Al1 Cu1 Ga1 Li1 Se4 (#82) / DFT (r2SCAN) / average electron effective mass: 0.19 mₑ
C2 Cr1 Nb2 W1 (#99) / PET-OMat-S (machine-learned potential) / bulk modulus K: 260 GPa
Ag3 Mg4 Rh2 (#164), (10-10) surface, film thickness 15.4 Å / mBEEF / D(E) averaged from about 0.2 eV below to about 0.2 eV above EF: 0.360 states/eV per atom
As3 Ga2 In4 P3 (#6), silicon substituting for gallium (Si_Ga) (next to 1 As and 3 P), substitution level 1/4 / hybrid DFT (HSE06) / theoretical largest energy gap near the Fermi level: 0.470 eV / theoretical HOMO-LUMO gap: 0.000 eV
Hg2 Se3 Zn1 (#156), (11-20) surface, film thickness 6.3 Å / PET-MAD-S 1.6 (machine-learned potential) / surface energy σ: 0.3 J/m^2
tin selenide (SnSe) (#139), bromine substituting for selenium (Br_Se), substitution level 1/18 / DFT-PBEsol / D(E) averaged from about 0.4 eV below to about 0.4 eV above EF: 0.189 states/eV per atom
Ag1 Al3 Ba1 (#107) / DFT (r2SCAN) / D(E) averaged from about 0.4 eV below to about 0.4 eV above EF: 0.424 states/eV per atom
Cr5 V3 (#123), (110) surface, film thickness 4.0 Å / hybrid DFT (HSE06) (remark: doubtful: it includes the strain energy of another functional's geometry) / surface energy σ: 3.5 J/m^2
As2 Au2 C4 Ta1 Zr7 (#8), widely separated impurity pair / OFR2 (remark: doubtful: it includes the strain energy of another functional's geometry) / defect pairing energy (negative when pairing is favourable): 0.009 eV
MnIr5Sn6 (P-31m), middle pair / MS2 (remark: doubtful: it includes the strain energy of another functional's geometry) / defect pairing energy (negative when pairing is favourable): -0.276 eV
BaNiO3 (P63mc), Pd substituting for Ni, 1 in 6 / DFT-PBEsol / theoretical largest energy gap near the Fermi level: 1.087 eV / theoretical HOMO-LUMO gap: 1.087 eV
Au2 Ge2 Sc1 Y1 (#156) / hybrid DFT (HSE06) (remark: doubtful: the average over energy may be far from the value at the Fermi level itself, and can even change the other way) / D(E) averaged from about 0.4 eV below to about 0.4 eV above EF: 0.313 states/eV per atom